DFT results

orthorhombic ordered Ga0.5Al0.5As0.5Sb0.5 (010) (space group Pmm2), 6.3 Å film / HISS / calculated band gap 0.64 eV
trigonal WNbSi2C4 (11-20) (space group P3m1), 6.3 Å film / HISS / calculated band gap 0.00 eV